When C$_{2}$HfSi (space group P6$_{3}$mc) is calculated with PBE (remark: doubtful: it includes the strain energy of another functional's geometry), the formation energy is -0.05 eV per atom.

When BiGe$_{2}$Sb$_{3}$Te$_{8}$ (space group Cm) is calculated with PET-OMat-S (machine-learned potential), the formation energy is 0.01 eV per atom.

We ran PBE+U on BiGaNi$_{2}$O$_{6}$ (space group R3) and found that its formation energy is -1.51 eV per atom.

When NiRu$_{3}$Si$_{4}$ (space group R3) is calculated with LAK (remark: doubtful: it includes the strain energy of another functional's geometry), the formation energy is -0.51 eV per atom.

When CSiSn (space group Cm) is calculated with r2SCAN (remark: doubtful: it includes the strain energy of another functional's geometry), the formation energy is 0.41 eV per atom.

When HfZrO4 (space group P21212) is calculated with r2SCAN, the formation energy is -3.83 eV per atom.

When Pb2BiTaO6 (space group P4/mmm) is calculated with LAK (remark: doubtful: it includes the strain energy of another functional's geometry), the formation energy is -1.78 eV per atom.

We ran LDA on a two-dimensional crystal of Se$_{2}$Sn$_{2}$Te$_{4}$Zr (remark: doubtful: it includes the strain energy of another functional's geometry) and found that its formation energy is -0.33 eV per atom.

When Ge$_{2}$SSe (space group R$\bar{3}$m) is calculated with PBE, the formation energy is -0.20 eV per atom.

We ran PBEsol on PdNi3Ge2Si2 (space group Pm) and found that its formation energy is -0.48 eV per atom.

We ran PBEsol+D3(BJ) on Ga₄Te₂SeS (space group P3m1) and found that its formation energy is -0.40 eV per atom.

We ran PBE on IrNi$_{2}$ (space group I4/mcm) and found that its formation energy is 0.36 eV per atom.

We ran r2SCAN on Cu$_{5}$Mo (space group P6$_{3}$22) and found that its formation energy is 0.31 eV per atom.

When Co$_{3}$Cu$_{2}$ (space group Immm) is calculated with MACE-MPA-0 (machine-learned potential), the formation energy is 0.14 eV per atom.

We ran revPBE on CoNiSi$_{2}$W$_{8}$ (space group P422) (remark: doubtful: it includes the strain energy of another functional's geometry) and found that its formation energy is -0.07 eV per atom.

When NbRu$_{2}$Ti (space group P4/mmm) is calculated with r2SCAN (remark: doubtful: it includes the strain energy of another functional's geometry), the formation energy is -0.54 eV per atom.

We ran SevenNet-0 (machine-learned potential) on O$_{8}$Ti$_{3}$Zr (space group P2/m) and found that its formation energy is -3.10 eV per atom.

When rhombohedral tricalcium silicate (space group R3m) is calculated with LAK (remark: doubtful: it includes the strain energy of another functional's geometry), the formation energy is -3.29 eV per atom. In the lab, it shows a formation enthalpy of -2929 kJ/mol, or -3.3732 eV/atom (hatrurite, 298 K).

We ran PBE on BaPb$_{2}$Se$_{7}$Zr (space group Imma) (remark: doubtful: it includes the strain energy of another functional's geometry) and found that its formation energy is -0.76 eV per atom.

We ran PBE on BaO$_{6}$SrZr$_{2}$ (space group Amm2) (remark: doubtful: it includes the strain energy of another functional's geometry) and found that its formation energy is -3.40 eV per atom.

We ran MACE-MPA-0 (machine-learned potential) on NbO$_{8}$TaY$_{2}$ (space group C2) and found that its formation energy is -3.35 eV per atom.

We ran WC on Hg5SeTe4 (space group I4/mmm) (remark: doubtful: it includes the strain energy of another functional's geometry) and found that its formation energy is -0.05 eV per atom.

When AlAs$_{3}$Sb$_{2}$ (space group I$\bar{4}$m2) is calculated with r2SCAN, the formation energy is 0.07 eV per atom.

We ran PBE on HfO$_{6}$SiSn (space group P1) (remark: doubtful: it includes the strain energy of another functional's geometry) and found that its formation energy is -2.41 eV per atom.

When AlCoIrNi (space group F$\bar{4}$3m) is calculated with PBE, the formation energy is -0.32 eV per atom.

We ran SevenNet-0 (machine-learned potential) on Ge$_{3}$Sc$_{2}$Se$_{3}$Te$_{3}$ (space group C2/m) and found that its formation energy is -0.66 eV per atom.

When brownmillerite In$_{2}$O$_{5}$Sr$_{2}$ is calculated with LDA (remark: doubtful: it includes the strain energy of another functional's geometry), the formation energy is -2.46 eV per atom.

When BiFeLaO$_{6}$Sc (space group R3) is calculated with PBEsol, the formation energy is -2.43 eV per atom.

When BiPSnZn (space group Pmm2) is calculated with PBE, the formation energy is 0.01 eV per atom.

We ran MS2 on FeKTe$_{2}$ (space group C2/c) (remark: doubtful: it includes the strain energy of another functional's geometry) and found that its formation energy is -0.47 eV per atom.

When tin dioxide (SnO$_{2}$) (space group P4$_{2}$/nmc) is calculated with SevenNet-0 (machine-learned potential), the formation energy is -1.54 eV per atom. Experimentally, SnO2 (cassiterite, P42/mnm) has a formation enthalpy of -581 kJ/mol (298 K).

When As$_{5}$Ga$_{3}$In$_{3}$Sb (space group Pm) is calculated with SevenNet-0 (machine-learned potential), the formation energy is -0.24 eV per atom.